Calculated properties

the reactant complex of the gas-phase protolysis NbI5 + H2O2 → Nb(OOH)I4 + HI, singlet by ωB97X-D3(BJ) → d(H–I) for the bond formed by the reaction 2.55 angstrom, Mayer bond order for the hydrogen–iodine bond established in the course of the reaction 0.09
transition state of the gas-phase protolysis MoO2I2 + CH3CH(CH3)OH → MoO2(CH3CH(CH3)O)I + HI, singlet-state reaction by ωB97X-D3(BJ) → length of the forming H–I bond 1.77 angstrom, MBO(H···I) for the bond being formed 0.69